Computed values

| crystal | system | functional | remark | triple donor level (3+/2+) above E_v [eV] | triple donor level (3+/2+) below E_c [eV] |
|---|---|---|---|---|---|
| hexagonal gallium mononitride | Ti_i, overall spin moment 1 μB when the defect charge is +3, 2 μB when it is +2 | DFT (r2SCAN) | this method missed its lab check | 1.38 | 0.98 |